Formula, Symmetry, System, Functional, Result
W₅Mo₂, C2/m, -, DFT-PBE, average DOS within approximately ±0.2 eV of the Fermi level 0.509 states/eV per atom
NaCl-type hafnium carbide, -, "biaxial ε_∥ = +0.5%, (001) plane", DFT-r2SCAN, average DOS within approximately ±0.2 eV of the Fermi level 0.130 states/eV per atom
TiNbN₂, P4/mmm, -, LAK, average DOS within approximately ±0.2 eV of the Fermi level 0.449 states/eV per atom
MoRe, R-3m, -, DFT-r2SCAN, average DOS within approximately ±0.2 eV of the Fermi level 0.838 states/eV per atom; mean magnitude of the group velocity on the Fermi surface 6.620 10⁵ m/s